| formula | space group | method | result |
|---|---|---|---|
| NaNi₂AlO₄ | Cmmm | r2SCAN+U | mass density 5.23 g/cm³ |
| AcSI | P2₁/c | r2SCAN meta-GGA | mass density 6.08 g/cm³; formation energy ΔE_cp relative to the most competing phases -38 meV atom⁻¹; energy of cohesion 4.85 eV per atom |
| CaPb2Br2F4 | P4mm | r2SCAN+rVV10 | atomic volume 25.2 Å3/atom |
| CaBi2Te4 | R-3m | r2SCAN+rVV10 | atomic volume 34.4 Å3/atom |
| V₄B₃C₂ | Cmcm | GGA-PBE | incompressibility 285 GPa |
| CoSnF₆ | R3̄ | r2SCAN+U | computed E_g (direct) 3.36 eV |
| Rb₂ZnSnTe₄ | Fddd | r2SCAN+rVV10 | magnetic moment per atom 0.00 μB per atom |
| calcium indium sulfide | R3̄m | r2SCAN meta-GGA | clamped-ion permittivity ε_∞ computed with the r2SCAN functional 5.16 |
| MnGe₂ | I4/mcm | GGA-PBE | magnetic moment per atom 0.53 μB per atom |
| TlBCl₄ | I4̄2m | r2SCAN meta-GGA | E_f -1.17 eV per atom |
| TlCoF₃ | Pm3̄m | r2SCAN+U | mass density 7.52 g/cm³; formation energy ΔE_cp relative to the most competing phases -17 meV atom⁻¹ |
| VFeB | Cmcm | r2SCAN meta-GGA | atomic volume 9.9 Å3/atom |